First-principles data

ordered ZrS1.25Se0.25Te0.5 (Pm), 2D sheet, number of layers: 2 by mBEEF (remark: doubtful) => electron affinity (EA) 5.33 eV